alpha-diplatinum silicide, biaxial ε$_∥$ = -0.5%, (001) plane by GGA-PBEsol -> average DOS within approximately ±0.2 eV of the Fermi level 0.241 states/eV per atom, average band velocity magnitude at E$_F$ 10.82 10⁵ m/s, directionally averaged bare plasma frequency 7.309 eV, free-carrier plasma energy in the ab plane 6.098 eV, bare c-axis plasma frequency ω$_p$,c 9.267 eV, ⟨ρλ⟩ (orientational average) 10.80 10⁻¹⁶ Ω m²
trigonal NbTaSi (P3m1) by GGA-PBEsol -> average DOS within approximately ±0.2 eV of the Fermi level 0.485 states/eV per atom, average band velocity magnitude at E$_F$ 5.333 10⁵ m/s, G$_{VRH}$ 39.22 GPa, Young's modulus (Voigt–Reuss–Hill average) 109.3 GPa, elastic stiffness c11 218.6 GPa, elastic stiffness c12 123.2 GPa
cubic NiTaSi (F$\bar{4}$3m), cell parameters taken from HfNiSi by WC -> average DOS within approximately ±0.2 eV of the Fermi level 0.784 states/eV per atom, average band velocity magnitude at E$_F$ 3.645 10⁵ m/s, maximum atom-resolved spin moment 0.000 μ_B
tetragonal TiWC$_2$ (P$\bar{4}$m2), cell parameters taken from WSiC$_2$ by GGA-PBE -> average DOS within approximately ±0.2 eV of the Fermi level 0.420 states/eV per atom, average band velocity magnitude at E$_F$ 5.130 10⁵ m/s
trigonal ZrHfCN (P3m1) by RPBE -> average DOS within approximately ±0.2 eV of the Fermi level 0.320 states/eV per atom, average band velocity magnitude at E$_F$ 5.095 10⁵ m/s
CuCd (P4/mmm) by DFT-LDA -> average DOS within approximately ±0.2 eV of the Fermi level 0.246 states/eV per atom, average band velocity magnitude at E$_F$ 14.08 10⁵ m/s
face-centered cubic technetium by GGA-PBE -> average DOS within approximately ±0.2 eV of the Fermi level 1.086 states/eV per atom, average band velocity magnitude at E$_F$ 6.951 10⁵ m/s, directionally averaged bare plasma frequency 10.65 eV, ⟨ρλ⟩ (orientational average) 3.422 10⁻¹⁶ Ω m²
orthorhombic AgIrMoW (Pmm2) by GGA-PBEsol -> average DOS within approximately ±0.2 eV of the Fermi level 0.684 states/eV per atom, average band velocity magnitude at E$_F$ 3.922 10⁵ m/s, G$_{VRH}$ 127.2 GPa, Young's modulus (Voigt–Reuss–Hill average) 331.7 GPa, directionally averaged bare plasma frequency 4.751 eV, ⟨ρλ⟩ (orientational average) 9.819 10⁻¹⁶ Ω m²
WC-type niobium(III) nitride, uniaxial [11$\bar{2}$0] strain of -2% by r²SCAN -> average DOS within approximately ±0.2 eV of the Fermi level 0.079 states/eV per atom, strain energy per atom 7.437 meV atom⁻¹, stress along the uniaxial loading direction (positive for tension) -11.25 GPa
cubic VNaCs$_2$Cl$_6$ (Fm$\bar{3}$m) by DFT-LDA -> average DOS within approximately ±0.2 eV of the Fermi level 0.706 states/eV per atom, spin polarization around the Fermi energy 100 %, maximum atom-resolved spin moment 1.733 μ_B
tetragonal Zr$_3$RuN$_4$ (I4/mmm), cell parameters taken from HfZr$_3$N$_4$ by GGA-PBEsol -> average DOS within approximately ±0.2 eV of the Fermi level 0.437 states/eV per atom
rock-salt titanium(IV) carbide by GGA-PBE -> average DOS within approximately ±0.2 eV of the Fermi level 0.150 states/eV per atom, average band velocity magnitude at E$_F$ 5.677 10⁵ m/s, directionally averaged bare plasma frequency 3.587 eV, ⟨ρλ⟩ (orientational average) 23.42 10⁻¹⁶ Ω m²
hexagonal ReB2 (P63/mmc), at 16 GPa by r²SCAN -> average DOS within approximately ±0.2 eV of the Fermi level 0.192 states/eV per atom
CSi2 (I-4m2) by AM05 -> average DOS within approximately ±0.2 eV of the Fermi level 0.227 states/eV per atom
tetragonal Al$_4$Ag (I4/mmm) by GGA-PBE -> average DOS within approximately ±0.2 eV of the Fermi level 0.335 states/eV per atom
CuAl2-type In$_2$Ag by GGA-PBE -> average DOS within approximately ±0.2 eV of the Fermi level 0.418 states/eV per atom